Calculated properties

According to LDA, V2NbRu (P4/mmm) has a density of states within about 0.4 eV of the Fermi level of 0.701 states/eV per atom.

According to HSE12s, HfNb3AuIn (P1) has a density of states within about 0.4 eV of the Fermi level of 0.631 states/eV per atom.

At the r²SCAN level, Ca3LaFe4C4 (I4mm) (-1% biaxial strain in the (100) plane) shows a density of states within about 0.4 eV of the Fermi level of 0.727 states/eV per atom, an energy relative to the unstrained cell of 1.988 meV/atom and a mean in-plane stress, positive in tension of -1.879 GPa.

According to r²SCAN, In7N3Sb4 (R3) has a density of states within about 0.4 eV of the Fermi level of 0.209 states/eV per atom.